First-principles data

two-atom system of uncharged K and Pb in free space, lowest electronic state found, relative to the separated-atom limit by scalar-relativistic r2SCAN (remark: not checked against measurements; lacks spin-orbit coupling, which matters here) => interaction energy (1 Å apart) 189.6 eV, interaction energy (1.1 Å apart) 128.4 eV, interaction energy (1.2 Å apart) 88.26 eV, interaction energy (1.3 Å apart) 61.21 eV, interaction energy (1.4 Å apart) 42.69 eV, interaction energy (1.5 Å apart) 29.89 eV